First-principles data

Calculations on a surface Zr atom (bonded to 6 O, and to Br of the adsorbate; 1.5 Å below the adsorbate-free surface's top heavy atom; one of 2 alike) beside the adsorbed product of the step O-H* + ZrBr4 → O-ZrBr3* + HBr on OH-terminated m-ZrO2(-111) (4.5 bridging OH nm⁻²) (coverage 0.75 per nm²) with r²SCAN ΔSCF on r²SCAN+rVV10 geometries (remark: its lab check passed, but had no case like this; the product may have lower forms; less sure for a transition metal in a compound) yield a Zr 3d5/2 CLS relative to the substrate component of -0.19 eV, a Zr 3d5/2 initial-state shift vs. the substrate line of -0.19 eV and a Zr 3d5/2 final-state shift vs. the substrate line of 0.00 eV.